{"formula": "monoclinic HfO2", "sg": "P21/c", "case": "Rh on Hf's site", "xc": "HSE06", "ZPL (e⁻ capture at q = 0) [eV]": 3.90, "Franck-Condon shift dFC for capture of an electron by a center of charge 0 [eV]": 0.87, "average phonon energy ⟨ħω⟩ for electron trapping at a defect of charge 0 [meV]": 68, "Huang–Rhys factor S (lower bound, electron capture, q = 0)": 12.8, "classical ΔEb for nonradiative electron capture at charge 0 [eV]": 2.65, "luminescence band maximum for radiative capture of an electron by the defect with charge 0 [eV]": 3.03}
{"formula": "gas-phase dissociative ionization e⁻ + Nb(NtBu)F3 → NbF3 + NtBu⁺ (rearranged) + 2 e⁻", "xc": "r²SCAN-D4//ωB97X-D3(BJ)", "remark": "not checked against measurements; a ground state's spin is unsure", "reaction threshold energy from thermochemistry at 0 K [eV]": 11.51}
{"formula": "polar Pca2₁ HfO2 with cation-site fractions of 12.5% Lu and 12.5% Nb", "case": "unstressed, one Hf24Lu4Nb4O64 SQS, uniform polarization inversion, SA-type oxygen displacement across the cation planes, Pbcm structure on the path", "xc": "r²SCAN+rVV10", "mean anion–cation relative displacement [Å]": 0.687, "path-averaged Z* per anion [e]": -2.03}
{"formula": "Yb substituting for Hf at the 180° domain wall on (010) in ferroelectric orthorhombic (Pca2_1) Hf0.5Zr0.5O2", "case": "X2^- mode changes sign across the DW, polar layers unshifted (locally Pbca), [001] layered cation ordering, q = -1, site (0, 0, 0) in the nonpolar reference cell, 1 defect/53 Å² of DW", "xc": "PBEsol on r²SCAN+rVV10 geometries", "remark": "not checked against measurements; uncorrected for its images' field, which can attract the wall", "defect-to-DW binding energy (positive means attraction) [eV]": 0.036, "abs(ΔE) between the two domains [eV]": 0.000}
{"formula": "SiMe3(NEt2) adsorbed on β-Si3N4(0001) with 6.0 NH2 and 6.0 NH per nm²", "case": "molecular adsorbate, areal density 0.67 nm⁻²", "xc": "ωB97M-V//r²SCAN+rVV10", "remark": "not checked against measurements", "adsorbate binding energy Eb (more negative = stronger binding) [eV]": -0.68}
{"formula": "metathesis reaction AlCl3 + Zn(C2H5)2 → Al(C2H5)Cl2 + Zn(C2H5)Cl in the gas phase", "xc": "ωB97X-D3(BJ)", "S(products) − S(reactants) at 298 K and 1 bar [J/(mol K)]": 9.3, "change in zero-point energy on reaction [kJ/mol]": 1.3}
{"formula": "bare Ru(0001)", "case": "reaction [CH3S]* + Hf(NMe2)4 → NMe2* + [CH3S]Hf(NMe2)3 (Hf(NMe2)4 = tetrakis(dimethylamido)hafnium) at a full inhibitor layer of methanethiol (bound by MeSH → CH3S* + ½ H2; 6.3 per nm²), 1.57 nm² cell", "xc": "rev-vdW-DF2//r²SCAN+rVV10", "remark": "not checked against measurements", "ETS relative to the separated reactants [eV]": 2.01, "activation energy Ea referenced to the adsorbed state [eV]": 2.59, "energy of the adsorbed products relative to the separated reactants [eV]": 1.70, "overall energy change of reaction from isolated reactants to isolated products [eV]": 2.17}
{"formula": "rutile TiO2 with 1 Mg for Ti and 1 O vacancy in 16 formula units", "case": "lowest arrangement found, stress-free, space group Cm, the ideal rutile cell's axes a ≤ b, single domain at 0 K and fixed strain", "xc": "LDA", "remark": "the same calculation in r2SCAN+rVV10 missed its lab check; undoped rutile TiO2 comes out much too soft", "b-axis large-signal dielectric constant κ for a ±1 MV/cm field swing": 117, "induced polarization along b at 1 MV/cm (stiffer sense) [μC cm⁻²]": 9.92, "dielectric energy density at 1 MV/cm applied in the less easily polarised sense of the b axis [J/cm³]": 4.64, "induced dipole moment per unit volume at 1 MV/cm along the dielectrically softer sense of b [μC cm⁻²]": 10.69, "stored energy density at 1 MV/cm along the b axis for the softer field polarity [J/cm³]": 5.06}